Simulation summary

orthorhombic MgGeN2 (Pna21), temperature: 300, mass of: Mg, mass: 65.4
functional: Boltzmann equation in r2SCAN, with Mg's mass set to 65.4
directionally averaged κL at 300 K from the r2SCAN phonon BTE with one element's mass altered: 56.01 W/mK
lattice thermal conductivity along the most conductive direction at 300 K (BTE, r2SCAN, atomic mass of one element changed): 57.71 W/mK
lattice thermal conductivity along the least conductive direction at 300 K (BTE, r2SCAN, one element's atomic mass modified): 54.26 W/mK
ratio of κph along the most conductive direction to that along the least conductive at 300 K with one element assigned a different mass (Boltzmann transport, r²SCAN meta-GGA): 1.06
mean phonon thermal conductivity of the isotopically pure crystal at 300 K from the Boltzmann transport equation in r2SCAN, with the mass of one element altered: 62.53 W/mK
mean relative phonon linewidth at 300 K (BTE, r2SCAN, one element's mass changed): 0.50 %

ordered Mg0.25Hg0.25Cd0.5S (I-42m), temperature: 300, mass of: S, mass: 79.0
functional: Boltzmann equation in r2SCAN+rVV10, with S's mass set to 79
directionally averaged κL at 300 K from the r2SCAN phonon BTE with one element's mass altered: 1.85 W/mK
lattice thermal conductivity along the most conductive direction at 300 K (BTE, r2SCAN, atomic mass of one element changed): 1.93 W/mK
lattice thermal conductivity along the least conductive direction at 300 K (BTE, r2SCAN, one element's atomic mass modified): 1.70 W/mK
ratio of κph along the most conductive direction to that along the least conductive at 300 K with one element assigned a different mass (Boltzmann transport, r²SCAN meta-GGA): 1.14
mean phonon thermal conductivity of the isotopically pure crystal at 300 K from the Boltzmann transport equation in r2SCAN, with the mass of one element altered: 1.87 W/mK
mean relative phonon linewidth at 300 K (BTE, r2SCAN, one element's mass changed): 3.08 %